Computed values

monoclinic HfO₂ (P2₁/c, No. 14), Mg atom occupying a Hf lattice site neighboring a W atom occupying a Hf lattice site, charge -2, spin 1, about C1 symmetry, nucleus: Hf with 7 O at 2.04 to 2.25 Å, 3.42 Å from the atom with the most spin / HSE06 (remark: hardly checked against measurements for such a metal; the isotropic part lacks core polarization) / smallest-magnitude principal value of the ¹⁷⁷Hf hyperfine tensor: 7.53 MHz / ¹⁷⁷Hf A-tensor eigenvalue of intermediate magnitude: 7.97 MHz / largest-magnitude principal value of the ¹⁷⁷Hf hyperfine tensor: 8.48 MHz
HfSiO4 (I41/amd), Al on Si's site next to N on O's site, charge +3, spin 1/2, about C1 symmetry, nucleus: Hf with 8 O at 2.07 to 2.64 Å, 3.44 Å from the atom with the most spin / HSE06 (remark: the isotropic part lacks core polarization) / smallest-magnitude principal value of the ¹⁷⁷Hf hyperfine tensor: 3.83 MHz / ¹⁷⁷Hf A-tensor eigenvalue of intermediate magnitude: 4.03 MHz / largest-magnitude principal value of the ¹⁷⁷Hf hyperfine tensor: 7.93 MHz
HfZrO₄ (Pc, No. 7), Sc atom occupying a Hf lattice site, polar orthorhombic phase, Hf and Zr in alternate (001) planes, charge 0, spin 1/2, about C1 symmetry, nucleus: Hf with 7 O at 2.03 to 2.25 Å, 2.25 Å from the atom with the most spin / HSE06 (remark: a lower, rearranged state exists; the isotropic part lacks core polarization) / smallest-magnitude principal value of the ¹⁷⁷Hf hyperfine tensor: -13.8 MHz / ¹⁷⁷Hf A-tensor eigenvalue of intermediate magnitude: -14.9 MHz / largest-magnitude principal value of the ¹⁷⁷Hf hyperfine tensor: -16.5 MHz